## AgPd₃Sc [Cmmm]
DFT-r2SCAN results
ρ(300 K) for 8 nm × 8 nm wire from r2SCAN: 19.7 μΩ cm

## TaSiSb [P4/nmm]
DFT-r2SCAN results
ρ(300 K) for 8 nm × 8 nm wire from r2SCAN: 72.9 μΩ cm

## Be₇Os₂LiSi₂ [R3m]
DFT-r2SCAN results
ρ(300 K) for 8 nm × 8 nm wire from r2SCAN: 69.8 μΩ cm

## rock-salt NbC
DFT-r2SCAN results
ρ(300 K) for 8 nm × 8 nm wire from r2SCAN: 28.3 μΩ cm

## Al₂ScC₂ [P-3m1]
DFT-r2SCAN results
ρ(300 K) for 8 nm × 8 nm wire from r2SCAN: 22.2 μΩ cm

## GaNbGe [Cmcm]
DFT-r2SCAN results
ρ(300 K) for 8 nm × 8 nm wire from r2SCAN: 32.7 μΩ cm

## Zr₄C₃O [Pm-3m]
DFT-r2SCAN results
ρ(300 K) for 8 nm × 8 nm wire from r2SCAN: 34.6 μΩ cm

## Ru₅B₇ [P-6m2]
DFT-r2SCAN results
ρ(300 K) for 8 nm × 8 nm wire from r2SCAN: 11.5 μΩ cm

## WNbNaB₆ [R3m]
DFT-r2SCAN results
ρ(300 K) for 8 nm × 8 nm wire from r2SCAN: 46.6 μΩ cm

## Be₃Ni₄Si₃ [P3m1]
DFT-r2SCAN results
ρ(300 K) for 8 nm × 8 nm wire from r2SCAN: 17.3 μΩ cm

## GaCu₂Ca₂ [Immm]
DFT-r2SCAN results
ρ(300 K) for 8 nm × 8 nm wire from r2SCAN: 17.0 μΩ cm

## Ga₂Th [P6/mmm]
DFT-r2SCAN results
ρ(300 K) for 8 nm × 8 nm wire from r2SCAN: 54.2 μΩ cm

## TlSc₂C [P6₃/mmc]
DFT-r2SCAN results
ρ(300 K) for 8 nm × 8 nm wire from r2SCAN: 18.7 μΩ cm

## RhSr₂H₄ [I4/mmm]
DFT-r2SCAN results
ρ(300 K) for 8 nm × 8 nm wire from r2SCAN: 36.7 μΩ cm

## TiP-type HfAs [P6₃/mmc]
DFT-r2SCAN results
ρ(300 K) for 8 nm × 8 nm wire from r2SCAN: 55.1 μΩ cm

## Ti4N5 [I4/m]
DFT-r2SCAN results
ρ(300 K) for 8 nm × 8 nm wire from r2SCAN: 79.6 μΩ cm

## Pd₃La [I4/mmm]
DFT-r2SCAN results
ρ(300 K) for 8 nm × 8 nm wire from r2SCAN: 42.5 μΩ cm

## ZnAgMgLi [F-43m]
DFT-r2SCAN results
ρ(300 K) for 8 nm × 8 nm wire from r2SCAN: 16.3 μΩ cm

## TcOsAl2 [P4/nmm]
DFT-r2SCAN results
ρ(300 K) for 8 nm × 8 nm wire from r2SCAN: 38.0 μΩ cm

## Sn₂AuNi [P6₃/mmc]
DFT-r2SCAN results
ρ(300 K) for 8 nm × 8 nm wire from r2SCAN: 24.1 μΩ cm

## Pd₃Ac [Pm-3m]
DFT-r2SCAN results
ρ(300 K) for 8 nm × 8 nm wire from r2SCAN: 18.8 μΩ cm

## Pt₂ThKSb₂ [P-3m1]
DFT-r2SCAN results
ρ(300 K) for 8 nm × 8 nm wire from r2SCAN: 45.5 μΩ cm

## RuLaSi₃ [I4mm]
DFT-r2SCAN results
ρ(300 K) for 8 nm × 8 nm wire from r2SCAN: 33.8 μΩ cm

## CeMg2Si2-type Pd₂BaAs₂
DFT-r2SCAN results
ρ(300 K) for 8 nm × 8 nm wire from r2SCAN: 36.7 μΩ cm